Task: estimate the HSE06+D3(BJ) result for interstitial O near the interface of amorphous HfO2 on monolayer MoS2 (0.4 Å into the monolayer MoS2 from interface 1, bonded to 3 Hf at charge +1, bonded to 3 Hf at charge -2) (remark: one site in one model; one charge is only metastable; the glass itself may hold the carrier; includes a wider rearrangement of the stack; the defect moves or rebonds away from this site; not converged with the cell's size; its depth differs with its charge; this method missed its lab check; includes rebonding).
Answer: vertical level above valence band of monolayer MoS2 (charge +1 to 0) 2.13 eV, relaxation energy after the vertical transition (charge +1 to 0) 2.73 eV and mass-weighted displacement ΔQ between the charge states (+1/0) 29.0 amu^½ Å

Task: estimate the HSE06+D3(BJ) result for an O vacancy near the interface of amorphous Al2O3 on monolayer MoS2 (2.1 Å into the amorphous Al2O3 from interface 1, at a site bonded to 3 Al) (remark: one site in one model; a metastable level; not converged with the cell's size; this method missed its lab check; includes rebonding).
Answer: vertical level above valence band of monolayer MoS2 (charge 0 to +1) 0.18 eV, relaxation energy after the vertical transition (charge 0 to +1) 1.48 eV and mass-weighted displacement ΔQ between the charge states (+1/0) 3.4 amu^½ Å